First-principles data

compound	space group	system	method	result
Hf3Co2In3	P-62m, hexagonal	-	v2-sregTM	density of states within about 0.2 eV of the Fermi level 0.490 states/eV per atom
BaSrTa2O6	P4/mmm, tetragonal	[001], [110] shear strain component = +1.2%	DFT (PBEsol)	density of states within about 0.2 eV of the Fermi level 0.237 states/eV per atom; energy relative to the unstrained cell 0.335 meV/atom; shear stress 0.702 GPa
ZrPt2S2Se4	P3m1, trigonal	-	rVV10	density of states within about 0.2 eV of the Fermi level 0.142 states/eV per atom
ZrTi3C2	Pm, monoclinic	-	DFT-LDA	density of states within about 0.2 eV of the Fermi level 0.552 states/eV per atom
AgSc4Zr	P4/mmm, tetragonal	lattice fixed to that of MgSc4Zr	DFT (PBEsol)	density of states within about 0.2 eV of the Fermi level 1.539 states/eV per atom; Drude plasma energy (mean over directions) 2.892 eV; Drude plasma energy (in the basal plane) 3.234 eV; Drude plasma energy (along c) 2.041 eV; resistivity times mean free path, ρλ (mean over directions) 14.64 10⁻¹⁶ Ω m²; resistivity times mean free path, ρλ (in the basal plane) 12.08 10⁻¹⁶ Ω m²
Ti2InN	R-3m, rhombohedral	-	DFT (PBEsol)	density of states within about 0.2 eV of the Fermi level 0.685 states/eV per atom; mean Fermi velocity 2.456 10⁵ m/s
La2BiAs	R-3m, rhombohedral	-	DFT (PBEsol)	density of states within about 0.2 eV of the Fermi level 0.181 states/eV per atom; mean Fermi velocity 4.742 10⁵ m/s
ScCuPtSn	F-43m, cubic	-	DFT-LDA	density of states within about 0.2 eV of the Fermi level 0.352 states/eV per atom; mean Fermi velocity 5.043 10⁵ m/s